Calculated properties

SiO<sub>2</sub>(101) surface (α-cristobalite) bearing 4.9 OH/nm² as single silanols, reaction O-Fe(iPr-amd)* + H2S → O-Fe(SH)* + HiPr-amd (co-reactant's ligand exchange; following O-H* + Fe(iPr-amd)2 → O-Fe(iPr-amd)* + HiPr-amd; the grafted Fe is bonded to one O and one OH of the surface; iPr-amd = N,N'-diisopropylacetamidinato), 1.63 nm² cell / HSE06-D3(BJ)//r2SCAN+rVV10 (remark: r2SCAN+rVV10 missed its lab check on barriers) / activation energy with respect to the adsorbed reactant: 0.23 eV / TS energy vs. separated reactants: -0.40 eV / reverse activation energy from the adsorbed products: 1.23 eV / overall barrier height, largest energy difference between any state and a later, higher one, counting desorption: 1.91 eV